Formula	Symmetry	Case	Theory	Orientationally averaged lattice thermal conductivity κ$_{lat}$ with grain-boundary scattering (d = 20 nm, T = 300 K, ML potential, BTE) [W/mK]
MgNiO$_{2}$	P4/mmm	temperature: 300, grain: 20	Boltzmann equation in PET-OMat, on a structure that the potential relaxed and DFT didn't	9.17
Y$_{2}$O$_{3}$	P$\bar{3}$m1	temperature: 300, grain: 20	Boltzmann equation in PET-MAD, on a structure that the potential relaxed and DFT didn't	3.36
LaBe2SbO6	R-3	temperature: 300, grain: 20	Boltzmann equation in PET-MAD, on a structure that the potential relaxed and DFT didn't	3.12
ZrO$_{2}$	P4$_{2}$/nmc	temperature: 300, grain: 20	Boltzmann equation in PET-MAD, on a structure that the potential relaxed and DFT didn't	3.81